DFT results

Compound	Symmetry	Case	Method	Result
TaPd₂ intermetallic	Immm	-1.5% biaxial strain parallel to (100)	DFT-r2SCAN	DOS within ~0.2 eV of E_F 0.547 states/eV per atom; average electron speed at the Fermi level 5.168 10⁵ m/s; strain energy per atom 6.156 meV per atom; average in-plane stress (tensile positive) -4.127 GPa
Ti₃Mo₂Cu intermetallic	P4/mmm	-	DFT-PBEsol	DOS within ~0.2 eV of E_F 1.092 states/eV per atom; ħω_p (directional average) 5.058 eV; Drude ħω_p (ab-plane component) 5.493 eV; Drude plasma frequency for light polarized along c 4.053 eV; ρ_0λ averaged over transport directions 7.696 10⁻¹⁶ Ω m²; (ρλ)_ab 6.517 10⁻¹⁶ Ω m²
Ti₂Sn intermetallic	P6̄2m	-	DFT-PBEsol	DOS within ~0.2 eV of E_F 1.184 states/eV per atom; ħω_p (directional average) 2.202 eV; Drude ħω_p (ab-plane component) 2.378 eV; Drude plasma frequency for light polarized along c 1.800 eV; ρ_0λ averaged over transport directions 19.45 10⁻¹⁶ Ω m²; (ρλ)_ab 17.43 10⁻¹⁶ Ω m²
Sr₂BaAl intermetallic	P4mm	-	MS1	DOS within ~0.2 eV of E_F 0.694 states/eV per atom; average electron speed at the Fermi level 3.409 10⁵ m/s
Ti₂Ru intermetallic	I4/mmm	-	DFT-r2SCAN	DOS within ~0.2 eV of E_F 0.971 states/eV per atom; average electron speed at the Fermi level 3.149 10⁵ m/s; ħω_p (directional average) 4.534 eV; Drude ħω_p (ab-plane component) 5.127 eV; Drude plasma frequency for light polarized along c 3.017 eV; ρ_0λ averaged over transport directions 9.230 10⁻¹⁶ Ω m²
tungsten mononitride	P6₃mc	-	HISS	DOS within ~0.2 eV of E_F 0.579 states/eV per atom; average electron speed at the Fermi level 3.916 10⁵ m/s
TiPdAu	I4mm	-	HSEsol	DOS within ~0.2 eV of E_F 0.329 states/eV per atom; average electron speed at the Fermi level 5.311 10⁵ m/s; G_H 63.54 GPa; E_VRH 172.1 GPa; elastic stiffness c11 233.3 GPa; elastic stiffness c12 201.1 GPa
Sc₃Cu₂Al intermetallic	P4/mmm	-	DFT-r2SCAN	DOS within ~0.2 eV of E_F 0.594 states/eV per atom; ħω_p (directional average) 4.170 eV; Drude ħω_p (ab-plane component) 4.512 eV; Drude plasma frequency for light polarized along c 3.382 eV; ρ_0λ averaged over transport directions 12.85 10⁻¹⁶ Ω m²; (ρλ)_ab 11.22 10⁻¹⁶ Ω m²
Hf₃LiAl₂ intermetallic	P4/mmm	-	DFT-HSE06	DOS within ~0.2 eV of E_F 0.595 states/eV per atom
In2GeS	R-3m	-	DFT-PBEsol	DOS within ~0.2 eV of E_F 0.402 states/eV per atom; average electron speed at the Fermi level 8.341 10⁵ m/s; G_H 15.55 GPa; E_VRH 43.11 GPa; elastic stiffness c11 80.28 GPa; elastic stiffness c12 58.21 GPa
ScSnTe	P4/nmm	-1% biaxial strain in the (001) plane	TM	DOS within ~0.2 eV of E_F 0.468 states/eV per atom; strain energy per atom 2.446 meV per atom; average in-plane stress (tensile positive) -1.535 GPa
TiMo₂TaSi₄ (titanium molybdenum tantalum silicide)	Pmm2	uniaxially strained by -1.5% along [010]	HISS	DOS within ~0.2 eV of E_F 0.297 states/eV per atom; strain energy per atom 3.042 meV per atom; stress along the uniaxial loading direction (positive for tension) -4.497 GPa
CaAg₃Ga₂ intermetallic	Cmmm	-1% biaxial strain parallel to (001)	MS2	DOS within ~0.2 eV of E_F 0.327 states/eV per atom
MoRu intermetallic	Pmma	cell parameters taken from MoPt	DFT-r2SCAN	DOS within ~0.2 eV of E_F 1.331 states/eV per atom
trinickel silicide	I4/mmm	-	BLYP	DOS within ~0.2 eV of E_F 0.567 states/eV per atom; average electron speed at the Fermi level 4.099 10⁵ m/s
Ti₅Ga intermetallic	Cmmm	-	DFT-r2SCAN	DOS within ~0.2 eV of E_F 1.157 states/eV per atom